First-principles data

Task: estimate the PBE result for In6 Pt2 Rh3 (space group No. 123).
Answer: ΔHf -0.38 eV per atom

Task: estimate the r2SCAN result for CaMnAs (space group P4/nmm).
Answer: magnetic moment 1.33 μ_B/atom

Task: estimate the r2SCAN result for Be1 Hf1 Ir2 (space group No. 225).
Answer: magnetic moment 0.00 μ_B/atom

Q: What does r2SCAN give for half-Heusler LiMgP (space group No. 216)?
A: The volume is 17.9 Å3/atom.